Simulation summary

ordered Hf0.5Zr0.5Si (Pmc2_1) | SevenNet-0 (machine-learned potential) | wavenumber of the lowest-lying optical phonon at the Brillouin zone centre (negative if imaginary): 87.03 1/cm